First-principles data

## Ge3S2Se4 (space group #156)
DFT (LDA) results
electronic DOS in a window of about ±0.2 eV centered on the Fermi energy: 0.299 states/eV per atom

## KTlSi (space group #187)
DFT-PBEsol results
volume per atom: 31.5 Å^3/atom

## Ir6Zn3ZrAl2 (space group #71), (100) biaxial strain, ε = +0.75%
DFT-PBEsol results
lowest zone-centre optic mode frequency (negative when imaginary): 84.14 1/cm

## MgLa2GeO6 (space group R-3), +3% uniaxial strain along [11-20], other dimensions held
DFT-r2SCAN results
static relative permittivity: 28.0

## Gd3CoSn (space group #221)
DFT-r2SCAN results
net magnetization: 4.49 μB/atom

## Y5Ag (space group #123)
DFT-r2SCAN results
calculated band gap E_g: 0.00 eV

## AlGaSe5 (space group #82)
DFT-PBEsol results
remark: doubtful
m_h* (harmonic average over directions): 0.557 m_e

## ordered Mg0.5Cd0.25Zn0.25O (space group #166), external pressure of 5 GPa
DFT-PBEsol results
lowest zone-centre optic mode frequency (negative when imaginary): 94.28 1/cm
isotropic average of the lattice thermal conductivity tensor at 300 K: 9.016 W/(m·K)
κ_lat ⊥ c at 300 K: 10.45 W/(m·K)
lattice thermal conductivity in the c direction at 300 K: 6.152 W/(m·K)
isotopically pure lattice thermal conductivity κ_pure at 300 K, averaged over x, y and z: 9.281 W/(m·K)

## NiAs-type TiSe (space group P63/mmc)
DFT-r2SCAN results
unit-cell edge length a: 3.427 angstrom
c lattice constant: 6.747 angstrom
mass density: 6.140 g cm⁻³
mean nearest-neighbour distance: 2.600 angstrom
shortest Ti nearest-neighbour distance: 2.600 angstrom
longest Ti bond length in the first coordination shell: 2.600 angstrom
measured: a = 3.572, c = 6.205 Å (NiAs type)

## RhPt2Zn (space group #65), (001) biaxial strain, ε = -1.5%
DFT-r2SCAN results
electronic DOS in a window of about ±0.2 eV centered on the Fermi energy: 0.743 states/eV per atom
average Fermi velocity: 5.265 10⁵ m/s
average in-plane stress (tensile positive): -6.628 GPa

## Nb3Se2Te4 (space group #156), external pressure of 2 GPa
r²SCAN+rVV10 results
electronic DOS in a window of about ±0.2 eV centered on the Fermi energy: 0.965 states/eV per atom

## Pd3Zn (space group #221)
DFT-PBEsol results
remark: without LO-TO splitting
highest optical phonon frequency at Γ: 229 1/cm

## NbTiGe (space group #189)
DFT-r2SCAN results
E_form: -0.63 eV/atom

## Y3RhIn2Al3 (space group #189)
DFT (LDA) results
remark: doubtful
electronic DOS in a window of about ±0.2 eV centered on the Fermi energy: 0.417 states/eV per atom

## Rh3CuAl4 (space group #123)
DFT-r2SCAN results
lowest zone-centre optic mode frequency (negative when imaginary): 95.65 1/cm

## BaPbWO6 (space group #149), external pressure of 6 GPa
DFT-r2SCAN results
remark: without LO-TO splitting
highest optical phonon frequency at Γ: 790 1/cm

## InBiSe2 (space group #160)
DFT-r2SCAN results
volume per atom: 30.3 Å^3/atom

## In4TeS3 (space group Pm)
PET-MAD-S 1.6 (machine-learned potential) results
polycrystalline transverse sound velocity: 1.830 km s⁻¹
θ_D from elastic constants: 201.4 K

## β-platinic oxide (space group #58), -1.5% axial strain in the [001] direction
PET-OMAD-S+D3(BJ) (machine-learned potential) results
strain energy: 2.483 meV atom⁻¹
uniaxial tensile stress (negative in compression): -5.116 GPa

## AuAg (space group #59)
AM05 results
volume per atom: 16.8 Å^3/atom

## ZrRhPt (space group #194)
DFT-r2SCAN results
electronic DOS in a window of about ±0.2 eV centered on the Fermi energy: 0.568 states/eV per atom
polarization-averaged intraband plasma energy: 3.890 eV
unscreened plasma energy in the basal plane: 3.671 eV
Drude plasma energy ħω_p along the c axis: 4.294 eV
ρ × λ (directional average): 14.56 10⁻¹⁶ Ω m²
product of resistivity and electron mean free path in the ab plane: 18.65 10⁻¹⁶ Ω m²

## ordered ZnSi0.75Ge0.25N2 (space group #1), external pressure of 3 GPa
DFT-r2SCAN results
lowest zone-centre optic mode frequency (negative when imaginary): 141.8 1/cm
average electronic part of the relative permittivity: 4.916
directionally averaged long-wavelength refractive index: 2.217

## full-Heusler Ba2AuSb, biaxially strained by +4.5% in the (001) plane, cell otherwise fixed
DFT-HSE06 results
calculated lowest direct bandgap: 1.381 eV

## Hf6N2O (space group #162)
BLYP results
electronic DOS in a window of about ±0.2 eV centered on the Fermi energy: 0.646 states/eV per atom